{"formula": "Mn1 O1 P1 Si1", "sg": "No. 26", "xc": "r²SCAN", "DOS near EF (about ±0.2 eV) [states/eV per atom]": 0.292, "spin polarisation in the vicinity of the Fermi level [%]": -72.20, "largest local magnetic moment (spin contribution) [μ_B]": 3.973}
{"formula": "Mo5V3", "sg": "Cmmm", "xc": "GGA-PBEsol", "DOS near EF (about ±0.2 eV) [states/eV per atom]": 0.514}
{"formula": "Al1 Co2 Sn2", "sg": "No. 164", "xc": "HSE", "DOS near EF (about ±0.2 eV) [states/eV per atom]": 0.245}
{"formula": "titanium(IV) selenide", "sg": "No. 186", "case": "-2% equibiaxial strain in (0001)", "xc": "rev-vdW-DF2", "DOS near EF (about ±0.2 eV) [states/eV per atom]": 0.349, "strain energy per atom [meV atom⁻¹]": 6.411, "mean biaxial stress (tension positive) [GPa]": -2.476}
{"formula": "Ni2CoAl4", "sg": "R-3m", "xc": "HSE", "DOS near EF (about ±0.2 eV) [states/eV per atom]": 0.495}
{"formula": "Al5 Sc3", "sg": "No. 65", "case": "using the Mg5Sc3 cell parameters", "xc": "DFT-LDA", "DOS near EF (about ±0.2 eV) [states/eV per atom]": 0.686}
{"formula": "Bi1 Cu2", "sg": "No. 194", "case": "using the Cu2In cell parameters", "xc": "GGA-PBEsol", "DOS near EF (about ±0.2 eV) [states/eV per atom]": 0.337}
{"formula": "Mo5 Ta3", "sg": "No. 155", "xc": "GGA-PBEsol", "DOS near EF (about ±0.2 eV) [states/eV per atom]": 0.808}